Computed values

* wurtzite aluminium nitride (P6$_{3}$mc), complex formed by B replacing Al and Ga replacing Al, charge +1, spin 1/2, about C1 symmetry, nucleus: Al with 4 N at 1.86 to 1.88 Å, 1.88 Å from the atom with the most spin, the lower in isotropic coupling's size of 2 such: PBEsol on HSE06 geometries (remark: the sign means little, as η is near 1) ²⁷Al nuclear quadrupole coupling constant (NQCC) 2.95 MHz
* α-aluminum(III) oxide, complex formed by Cl replacing O and La replacing Al, charge 0, spin 1/2, about C1 symmetry, nucleus: Al with 5 O at 1.79 to 1.95 Å and 1 Cl at 2.25 Å, 3.4 Å from the atom with the most spin: HSE06 hybrid DFT (remark: this charge is never the stable one; the sign means little, as η is near 1) ²⁷Al nuclear quadrupole coupling constant (NQCC) -3.48 MHz, asymmetry parameter η 0.93